DFT results

PBEsol on r2SCAN geometries run on OsAl intermetallic [Pm3̄m], zinc diffusing by the vacancy mechanism, on Os's site, paired with a vacancy of Os, rich limits set by the pure elements or spontaneous vacancies, ignoring other compounds (remark: the same calculation in r2SCAN missed its lab check; an upper bound; diffusion in real samples may be far faster) finished: activation energy for diffusion including vacancy formation in the osmium-rich limit = 4.27 eV, activation energy for diffusion including vacancy formation in the aluminum-rich limit = 3.56 eV